Simulation summary

When a (110)-oriented surface of orthorhombic InTl (Imma, No. 74) (5.6 Å thick film) is calculated with PBE (remark: doubtful), the density of states within about 0.2 eV of the Fermi level is 0.650 states/eV per atom.